{"formula": "rutile stannic oxide", "sg": "P4₂/mnm, No. 136", "case": "Cd at the Sn position (Cd_Sn), charge -1, spin 1/2, about C2h symmetry, nucleus: Sn with 6 O at 1.98 to 2.08 Å, 3.89 Å from the atom with the most spin, mean of 2 alike", "xc": "HSE06", "remark": "the isotropic part lacks core polarization", "isotropic ¹¹⁹Sn hyperfine coupling constant A_iso [MHz]": 32.8, "anisotropic ¹¹⁹Sn hyperfine coupling constant b (A∥ = a + 2b) [MHz]": -0.30}